Simulation summary

Crystal, Space group, System, Functional, Remark, Result
non-crystalline In–Ga–Zn oxide with [In]:[Ga]:[Zn] = 3:2:1, -, "Ga atom (bonded to 5 O; 3.42 Å from the defect) at interstitial H (charge +1; as a hydroxyl; nearest metals Zn at 2.4 Å, In at 2.6 Å, Zn at 2.8 Å, Ga at 3.2 Å and Ga at 3.4 Å)", r2SCAN meta-GGA, such values missed their lab check; a learned potential made the glass, gallium-71 quadrupolar coupling C_Q 20.6 MHz; quadrupolar asymmetry parameter η_Q 0.71
anatase-phase TiO2 in which 1 Ga and 1 Sb replace Ti atoms in a cell of 16 formula units, -, "configuration: lowest-energy found, stress: none, space group: Pm", r²SCAN+rVV10, not checked against measurements, largest deviation of O from its ideal lattice site 0.04 Å
H3PO4-assisted hydrolysis of the Si–O bond in the SiO2 cluster model Si(OSiH3)2F-OSiH3 in aqueous solution, -, "associative pathway, 3 additional explicit waters, etchant concentration 1 mol/L", PBE0-D3(BJ)/SMD//B3LYP-D4, this method missed its lab check, "relative Gibbs energy of the adduct INT2 (25 °C, separated reactants as zero) 52.4 kJ/mol"
polar orthorhombic (Pca21) HfO2 with La on 6.25% of the cation sites and compensating vacancies on 1.56% of the O sites, -, "(001) film at 0% biaxial strain, one quasi-random Hf30La2O63 cell, uniform polarization reversal with oxygen crossing the cation planes, through Pbcm", HSE06 on r²SCAN+rVV10 geometries, -, calculated energy band gap (at the transition state) 4.99 eV
a Si dangling bond (backed by three Si) near the interface of HfSiO4 on Si(001), -, "0.5 Å into the Si from interface 2, the lower (001) face of Si against HfSiO4, total charge 0, reaction: Si• + HF → Si-F + H", HISS, "one path at one site in one model; the released atom ends up bonded, not free; not checked against measurements", "energy of the initial state with respect to the neutral dangling bond plus free HF -0.28 eV; energy at the top of the minimum-energy path relative to the unreacted neutral dangling bond and isolated HF 1.37 eV; final-state energy, E_FS, with the bare neutral dangling bond and HF in the gas phase as the energy zero -0.47 eV"
gaseous AuCl(CNMe), -, name: chloro(methyl isocyanide)gold, binary-encounter-Bethe (BEB) theory on G0W0 levels//ωB97X-D3(BJ), not checked against measurements, peak total electron-impact ionisation cross-section 16.9 Å²; electron energy at the peak of the ionisation cross section 74 eV
amorphous In-Ga oxide (In:Ga = 1:2), -, "Ga atom (bonded to 5 O at 1.85 to 2.11 Å) (the higher in coupling of 2 such), defect-free, quenched sample 3", r²SCAN with semicore states, such values missed their lab check; a learned potential made the glass, gallium-71 quadrupolar coupling C_Q 26.9 MHz
beta-Si3N4 (0001) (clean surface), -, "C atom (in C8H19N2Si; bonded to N and 3 C; one of 2 alike) of reacted SiH2(NHtBu)2 (split into C8H19N2Si (on N and Si), H (on Si) and 2 × H (on N)), adsorbed at a surface density of 0.67 × 10¹⁴ per cm²", r²SCAN+rVV10, "the surface is metastable, as it has a lower form; other products may be lower", bonded C–N distance 1.49 Å; d_C-C 1.53 Å; vertical distance above the highest heavy atom of the adsorbate-free surface 2.4 Å
one additional Ar atom incorporated in an amorphous Ti35Si22N43 matrix, -, "averaged over cells, excluding ZPE", r2SCAN meta-GGA, "not checked against measurements; a most stable site has a host atom moved to another place, and a lower one may have been missed; a learned potential made the glass", "incorporation energy at the most stable site per atom, relative to Ar gas 2.24 eV"
Q³ α-cristobalite SiO2(101) surface (4.9 SiOH nm⁻²), -, "band of the bend of OH bonded to Si (the lower in wavenumber of 2 such; one mode per cell) at the reacting site after the step O-Ru(EtCp)* + N2H4 → O-Ru(NHNH2)* + EtCpH (earlier: Ru(EtCp)(dmpd) binds at O-H and loses dmpd as Hdmpd; dmpd = 2,4-dimethylpentadienyl), lateral cell size 1.6 nm²", rev-vdW-DF2, not checked against measurements; the product may have lower forms, IR band intensity per simulation cell (electric field along the surface normal) 12 km/mol
Cl-substituted monolayer MoS2 (8.6 Cl per nm² on S sites), -, "recoil ejection of MoCl from the surface, single trajectory, E_recoil = 12.84 eV, MoCl with its bridging ligands kicked collectively along the outward normal, 3 Mo–S + 2 Mo–Cl + 2 Cl–Mo bonds to the surface, Mo depth 1.97 Å below the top atom, cell area 1.40 nm², 0 K, leaving fragment = kicked atoms + ligands still attached − any lost", r²SCAN molecular dynamics, -, μ of the departing fragment within its integration spheres at 147.56 fs 2.94 μ_B; μ of the departing fragment within its integration spheres at 177.28 fs 3.42 μ_B; μ of the departing fragment within its integration spheres at 219.75 fs 3.55 μ_B; μ of the departing fragment within its integration spheres at 270.71 fs 3.33 μ_B; μ of the departing fragment within its integration spheres at 314.7 fs 3.61 μ_B; μ of the departing fragment within its integration spheres at 369.91 fs 3.26 μ_B
non-crystalline In–Ga–Zn oxide with [In]:[Ga]:[Zn] = 2:1:3, -, "In atom (bonded to 6 O at 2.11 to 2.24 Å), sample 3, generated by quenching, no defect introduced", LAK on r²SCAN geometries, "such values missed their lab check, which had only other elements; a learned potential made the glass", C_Q (e²qQ/h) of ¹¹⁵In -171 MHz
wurtzite ZnO, P63mc, "Na on Zn's site next to a vacancy of O, net spin 0 μB at charge +1 and 1 μB at charge 0", DD-r²SCAN, one charge is never the lowest (negative U); from an extrapolated curve; such values missed their lab check, "reorganisation energy λ for q = 0, starting at the q = +1 equilibrium geometry 1.08 eV; S_HR in charge state 0, from the geometry of charge state +1 60"
NiSi, "Pnma, no. 62", "interstitial phosphorus, preferred site: substitutional P_Si with a Si_Ni antisite and an off-lattice Ni, nearest neighbours of P: 5 Ni, 2 Si", r2SCAN meta-GGA, -, shortest P-Ni interatomic distance 2.19 Å; shortest P-Si interatomic distance 2.22 Å; off-centre distance of phosphorus from the closest ideal silicon site (vacated) 0.24 Å
bilayer of GaSe-type In2SSe (S-In-In-Se from the bottom) on GaSe-type In2SSe (Se-In-In-S from the bottom) in AbbA AbbA stacking, -, "stacking sequence read from the bottom up, capital letters denote anions", HSE06-D3(BJ) on r²SCAN+rVV10 geometries, "not checked against measurements; sensitive to the layer spacing, which this method didn't relax", total energy relative to the AbbA BccB-stacked bilayer 139.11 meV per unit cell
"rutile SnO2, clean (110) surface", -, "ordered monolayer of the alcohol C18H38O (R-OH → RO* + H*, R = octadecyl, H* on a surface anion)", BEEF-vdW on rev-vdW-DF2 geometries, "not checked against measurements; sensitive to the slab's thickness; a small difference, which magnifies errors", differential reaction energy per molecule from 2.33 to 3.11 molecules/nm² (negative = favorable) -1.7 eV